DFT results

LiSrN [P42/mmc] / the RPA on formation and cohesion (on PBEsol's orbitals) / cohesive energy in the random-phase approximation 3.16 eV/atom / ACFDT-RPA formation energy -0.56 eV/atom